tetragonal Br8 Li1 Sb1 Sn2 in #99 was studied in DFT-LDA (remark: doubtful: it includes the strain energy of another functional's geometry), where its formation energy equals -0.9 eV/atom.

Within r²SCAN, monoclinic Al1 As2 B5 P4 in #8 is found to have a formation energy of -0.2 eV/atom.

Within PBE+D3(BJ), rhombohedral Cl1 Mg2 P1 in #160 is found to have a formation energy of -0.9 eV/atom.

Within GGA-PBE, monoclinic ordered Mg0.25Zn0.75O in #8 is found to have a formation energy of -1.7 eV/atom.

Within GGA-PBE, rhombohedral LiAlTe2 (lithium aluminum telluride) in #166 is found to have a formation energy of -0.6 eV/atom.

Within MACE-MPA-0 (machine-learned potential), cubic Ta1 W3 in #223 is found to have a formation energy of 0.1 eV/atom.

monoclinic Ge1 O6 Si2 in #5 was studied in GGA-PBE, where its formation energy equals -2.4 eV/atom.

Within r²SCAN, orthorhombic Ag2 Au1 Pd2 in #41 (remark: doubtful: it includes the strain energy of another functional's geometry) is found to have a formation energy of 0.1 eV/atom.

Within revTPSS, ilmenite TiFeO3 in R-3 (remark: doubtful: it includes the strain energy of another functional's geometry) is found to have a formation energy of -2.2 eV/atom. When it is measured, the formation enthalpy is -1232 kJ/mol (ilmenite, 298 K).

tetragonal B18 Ba1 Gd2 in #123 was studied in PBE+U, where its formation energy equals -0.4 eV/atom.

Within PBE+D3(BJ), Al3B3N4As2 in Amm2 is found to have a formation energy of -0.3 eV/atom.

Pb4SeSTe2 in P4/mmm was studied in DFT-LDA, where its formation energy equals -0.4 eV/atom.

tetragonal Hf1 Nb3 O8 in #121 was studied in GGA-PBEsol, where its formation energy equals -2.7 eV/atom.

trigonal Ga3 P2 Sb1 in #156 was studied in PBE+D3(BJ), where its formation energy equals -0.2 eV/atom.

Within SCAN, tetragonal O6 Pt1 Sr2 Te1 in #87 (remark: doubtful: it includes the strain energy of another functional's geometry) is found to have a formation energy of -1.9 eV/atom.

Within GGA-PBE, tetragonal ordered Sc0.5Al0.5N in #141 is found to have a formation energy of -1.4 eV/atom.

Within PET-OMAD-S (machine-learned potential), Pt3S2Se4 in Cm (remark: doubtful: it includes the strain energy of another functional's geometry) is found to have a formation energy of -0.4 eV/atom.

trigonal Ge1 Sn2 Te3 in #164 was studied in MACE-MPA-0 (machine-learned potential), where its formation energy equals -0.2 eV/atom.

orthorhombic Al2 In1 Mn3 O9 in #36 was studied in PBE+U, where its formation energy equals -2.3 eV/atom.

tetragonal Mo1 S6 Sr2 Ti1 in #87 was studied in DFT-LDA (remark: doubtful: it includes the strain energy of another functional's geometry), where its formation energy equals -1.5 eV/atom.

monoclinic Al1 Cu2 O4 Sc1 in #10 was studied in GGA-PBE, where its formation energy equals -2.2 eV/atom.

Within GGA-PBE, tetragonal Nb1 S5 Ta1 in #107 is found to have a formation energy of -0.5 eV/atom.

Ge2Sb2O5 in P-3m1 was studied in rev-vdW-DF2, where its formation energy equals -0.9 eV/atom.

orthorhombic Al1 B2 Sb3 in #42 was studied in rev-vdW-DF2, where its formation energy equals 0.8 eV/atom.

orthorhombic As2 K2 Pb1 in #72 was studied in PET-OMAD-S (machine-learned potential), where its formation energy equals -0.2 eV/atom.

Within GGA-PBEsol, tetragonal Eu3 F2 In2 O5 in #139 is found to have a formation energy of -2.5 eV/atom.

hexagonal Mo1 P2 V1 in #187 was studied in GGA-PBEsol (remark: doubtful: it includes the strain energy of another functional's geometry), where its formation energy equals -0.5 eV/atom.

Within GGA-PBE, rhombohedral Pb2 Pd5 V3 in #166 is found to have a formation energy of 0.0 eV/atom.

Within PET-MAD-S 1.6 (machine-learned potential), TaTiCN in P4/mmm is found to have a formation energy of -1.2 eV/atom.

trigonal Ag6 Al5 Ga1 O12 in #162 was studied in r²SCAN (remark: doubtful: it includes the strain energy of another functional's geometry), where its formation energy equals -2.1 eV/atom.

orthorhombic PtGe2 (platinum digermanide) in #58 was studied in AM05 (remark: doubtful: it includes the strain energy of another functional's geometry), where its formation energy equals -0.4 eV/atom.

orthorhombic As1 Cl1 H2 Li2 in #25 was studied in vdW-DF (remark: doubtful: it includes the strain energy of another functional's geometry), where its formation energy equals -0.7 eV/atom.